Calculations on the reaction HfI4 → HfI3* + I* at a full inhibitor layer of butanethiol (bound by BuSH → C4H9S* + ½ H2; 6.1 per nm²), less one molecule per cell, on clean (111) surface of copper (cell footprint 1.48 nm², gas pressure set to 10 Pa) with transition-state theory on r²SCAN+rVV10 (remark: not checked against measurements; from a constrained structure, not a true saddle; includes a rearrangement of the surface; the inhibitors move aside, over an unknown barrier; the product can fall back, so it assumes a further step that takes 1 s; the top may be a constrained point on the way into the layer; with estimated vibrations) yield a log10 of the net rate per site in s⁻¹, ignoring competing reactions (150 °C) of -11.6, a log10 of the net rate per site in s⁻¹, ignoring competing reactions (250 °C) of -12.0 and a log10 of the net rate per site in s⁻¹, ignoring competing reactions (350 °C) of -12.2.